formula	system	method	remark	result
an isolated pair of neutral Ne and Cs atoms	lowest electronic state found, the interaction energy over the bare nuclei's repulsion	scalar-relativistic r2SCAN	not checked against measurements	V(r)/[Z₁Z₂e²/(4πε₀r)] at a separation of 2 Å 0.000706; V(r)/[Z₁Z₂e²/(4πε₀r)] at a separation of 2.2 Å 0.000372; V(r)/[Z₁Z₂e²/(4πε₀r)] at a separation of 2.4 Å 0.000190; V(r)/[Z₁Z₂e²/(4πε₀r)] at a separation of 2.6 Å 9.54e-05; V(r)/[Z₁Z₂e²/(4πε₀r)] at a separation of 2.8 Å 4.83e-05; V(r)/[Z₁Z₂e²/(4πε₀r)] at a separation of 3 Å 2.58e-05
a 3-atom W cluster on monolayer WSe2	lowest flat-lying form	r2SCAN+rVV10	-	d_min(W-W) in the cluster 2.28 Å; min. distance to a surface selenium atom 2.61 Å; cluster net charge from Bader analysis 0.58 e; Σm_Hirshfeld over the cluster atoms (spin only) 1.5 μ_B; cluster–substrate binding energy excluding the relaxation of the detached cluster (positive = bound) 2.45 eV
NH₃* → NH₂* + H* on Mo(110) precovered with 5.3 Cl/nm²	1.12 nm² surface supercell	harmonic transition-state theory on optB88-vdW//rev-vdW-DF2	the same calculation in rev-vdW-DF2 missed its lab check on clean surfaces' barriers; the layer rearranges into a higher form than its reference, and a lower one may exist	log10 k_fwd (s⁻¹) at 200 °C 3.2; log10 k_fwd (s⁻¹) at 300 °C 4.8; log10 k_fwd (s⁻¹) at 400 °C 6.0; log10 of the backward rate constant in site⁻¹ s⁻¹ at 300 °C and unit coverages 0.1
the second intermediate in the aqueous cleavage of the Si-N bond of Si(OH)3-N(SiH3)2 (a cluster model of silicon nitride) by water (helped by H3PO4)	3 further explicit waters, etchant at 1 mol/L, associative path; at this point: adduct	ωB97M-V/SMD//B3LYP-D4	-	WBI of the Si–N bond to the leaving group 0.34; IAO-derived charge of the silicon center 1.85 e; IAO atomic charge on the departing N atom -1.10 e
KNbO₃(001) thin-film capacitor (polar tetragonal P4mm phase) with Co-terminated CoAl(001) electrodes at zero bias (short circuit)	single-domain NbO₂-terminated slab, 17 cation layers thick, CsCl-type CoAl constrained to the slab's in-plane lattice, abrupt contacts, polarization directed away from the contact where layer numbering starts	r2SCAN+rVV10	not checked against measurements	g(E_F) for cation layer 7 0.00022 per eV per cation; g(E_F) for cation layer 8 3.7e-06 per eV per cation; g(E_F) for cation layer 9 0.00019 per eV per cation; g(E_F) for cation layer 10 9.2e-06 per eV per cation; g(E_F) for cation layer 11 0.00092 per eV per cation; g(E_F) for cation layer 12 6.5e-05 per eV per cation
Pca2_1 Hf₀.₅Zr₀.₅O₂:(Al,Si) with 6.25% Al and 3.12% Si on the cation sublattice and 1.56% charge-compensating V_O on the O sublattice	at zero stress, single quasirandom Zr₁₅Hf₁₄Al₂SiO₆₃ supercell without domain walls, tensor axes: 1 long axis, 3 along P (P = 0 in fluorite)	r2SCAN+rVV10	not checked against measurements; the polar phase is strongly distorted	elastic stiffness C44 74 GPa; elastic stiffness C55 33 GPa; elastic stiffness C66 85 GPa
V_N near the SiO₂/GaN(11̄00) interface	1.8 Å into the GaN from interface 2, site bonded to 4 Ga	HSE06	one site in one model	spin-only total magnetic moment of the supercell, charge state -3 0.00 μ_B; smallest Ga-Ga interatomic distance across the vacant site (charge state -3) 2.38 Å
amorphous oxide with a metal composition of In:Ga:Zn = 2:1:1	O atom (bonded to 1 In, 2 Ga and 1 Zn at 1.86 to 2.36 Å), defect-free, melt-quenched sample 4	HSE06 on r2SCAN geometries	such values missed their lab check; a learned potential made the glass	C_Q (e²qQ/h) of ¹⁷O -3.04 MHz